orthorhombic Ti2NbCo2Al3 in Pmm2, No. 25, -3.6% uniaxial strain along [100]
functional: PET-OMat-S (machine-learned potential)
volume: 14.5 Å3/atom

rhombohedral AgSn in R-3m, No. 166
functional: PBE
remark: doubtful: it includes the strain energy of another functional's geometry
ΔH_f: 0.07 eV per atom